First-principles data

Q: What does DFT-PBEsol give for LiNi3Cu3Sn (Amm2)?
A: The DOS within ~0.2 eV of E$_{F}$ is 0.490 states/eV per atom.

Q: What does PBEsol+U give for SrCaRu$_{2}$O$_{6}$ (P4/mmm, tetragonal)?
A: The DOS within ~0.2 eV of E$_{F}$ is 0.481 states/eV per atom, the spin polarization ratio near the Fermi energy is -0.49 % and the maximum local spin moment is 1.290 μ_B.

Task: estimate the rev-vdW-DF2 result for MoRu (P$\bar{6}$m2, hexagonal) (ε$_{biax}$ = -3.6% in the (0001) plane).
Answer: DOS within ~0.2 eV of E$_{F}$ 0.759 states/eV per atom and Fermi-surface average of v$_{F}$ 6.137 10⁵ m/s

Q: What does WC give for AlWCo$_{4}$ (F$\bar{4}$3m, cubic)?
A: The DOS within ~0.2 eV of E$_{F}$ is 1.427 states/eV per atom and the maximum local spin moment is 0.000 μ_B.

Q: What does DFT-PBEsol give for In$_{4}$AlPSb$_{4}$ (P4mm, tetragonal) (pressurized to 2 GPa)?
A: The DOS within ~0.2 eV of E$_{F}$ is 0.434 states/eV per atom.

Q: What does BLYP give for B2 TiPd (Pm$\bar{3}$m, cubic)?
A: The DOS within ~0.2 eV of E$_{F}$ is 1.628 states/eV per atom and the Fermi-surface average of v$_{F}$ is 3.425 10⁵ m/s.

Task: estimate the DFT (LDA) result for BaTaO$_{3}$ (Pm$\bar{3}$m, cubic) (remark: doubtful).
Answer: DOS within ~0.2 eV of E$_{F}$ 0.228 states/eV per atom

As measured, CoSi2 (Fm-3m) has a Young's modulus of 160 GPa, a C11 of 225 GPa (single crystal, 298 K, ultrasonic) and a C12 of 138 GPa (single crystal, 298 K, ultrasonic).
Q: What does DFT-PBE give for fluorite-type CoSi$_{2}$ (Fm$\bar{3}$m, cubic)?
A: The DOS within ~0.2 eV of E$_{F}$ is 0.357 states/eV per atom, the Fermi-surface average of v$_{F}$ is 7.255 10⁵ m/s, the Hill-averaged shear modulus G$_{H}$ is 65.67 GPa, the modulus of elasticity (Hill average) is 174.9 GPa, the single-crystal elastic constant C11 is 234.2 GPa and the single-crystal elastic constant C12 is 142.3 GPa.

Task: estimate the AM05 result for La6HgInC2 (P4/mmm).
Answer: DOS within ~0.2 eV of E$_{F}$ 0.953 states/eV per atom

Q: What does WC give for CsCl-type LiPd?
A: The DOS within ~0.2 eV of E$_{F}$ is 0.339 states/eV per atom.

Task: estimate the DFT-PBEsol result for rutile MoO2 (P42/mnm) (on the lattice of PtO2) (remark: doubtful).
Answer: DOS within ~0.2 eV of E$_{F}$ 0.453 states/eV per atom

Q: What does revPBE+SOC give for hcp La (P6$_{3}$/mmc, hexagonal) (biaxially strained by +3% in the (0001) plane, cell otherwise fixed)?
A: The DOS within ~0.2 eV of E$_{F}$ is 1.822 states/eV per atom.